Computed values

| Crystal | System | observed | Functional | Theoretical band gap [eV] |
|---|---|---|---|---|
| alpha-cadmium phosphide | based on the r2SCAN crystal structure | band gap = 0.56 eV (tetragonal, low temperature, from Kane-model analysis, optical measurements) | B3LYP | 0.92 |